DFT results

GGA-PBEsol gives Ni4PdCo (Cmmm, #65) a mean atomic volume of 11 Å³ per atom. GFN1-xTB (tight binding) gives TiNbPd14 (Cmmm) a mean atomic volume of 16 Å³ per atom. r2SCAN meta-GGA predicts that PtPdS4 (Fdd2, #43) has a mean atomic volume of 18 Å³ per atom. r2SCAN meta-GGA predicts that Nb5Ta3N6 (Amm2, #38) has a mean atomic volume of 12 Å³ per atom. HSE06 hybrid DFT gives Zn2Eu (Imma, #74) a mean atomic volume of 23 Å³ per atom. GGA-PBEsol predicts that AlMoCrV3 (I4/mmm, #139) has a mean atomic volume of 13 Å³ per atom. r2SCAN meta-GGA gives Nb2TaGe2 (P4/mbm, #127) a mean atomic volume of 17 Å³ per atom. r2SCAN meta-GGA predicts that Ca2GaAl2 (C2/m) has a mean atomic volume of 24 Å³ per atom. SevenNet-l3i5+D3(BJ) (machine-learned potential) gives Hg2Cd3STe4 (P1, #1) a mean atomic volume of 33 Å³ per atom. GGA-PBEsol gives SnIn (Pmmn, #59) a mean atomic volume of 26 Å³ per atom. GGA-PBEsol gives Co5Pt4Ni4 (I4/m) a mean atomic volume of 12 Å³ per atom. rev-vdW-DF2 predicts that LaOAt (P4/nmm) has a mean atomic volume of 28 Å³ per atom. r2SCAN meta-GGA gives WNbTa5 (Cm, #8) a mean atomic volume of 18 Å³ per atom. HSE06 hybrid DFT gives La2SnPbO2 (P4mm) a mean atomic volume of 24 Å³ per atom. GGA-PBEsol predicts that Ca2Au2Mg3ZnGa2 (C2) has a mean atomic volume of 20 Å³ per atom. r2SCAN meta-GGA predicts that AgRbO2 (Cmcm, #63) has a mean atomic volume of 21 Å³ per atom.